We ran SevenNet-l3i5 (machine-learned potential) on Ba4PdAu in C2/c and found that its shear modulus (Hill average) is 9.41 GPa, its Young's modulus (Hill average) is 25.97 GPa, its Poisson's ratio (Hill average) is 0.380, its longitudinal speed of sound in a polycrystal is 3.169 km/s, its transverse speed of sound in a polycrystal is 1.394 km/s and its elastic Debye temperature is 128.3 K.
When NbMnFeAl in F$\bar{4}$3m is calculated with SevenNet-0 (machine-learned potential), the shear modulus (Hill average) is 75.68 GPa, the Young's modulus (Hill average) is 202.7 GPa, the elastic constant C11 is 298.5 GPa, the elastic constant C12 is 165.9 GPa, the elastic constant C44 is 82.65 GPa and the Poisson's ratio (Hill average) is 0.339.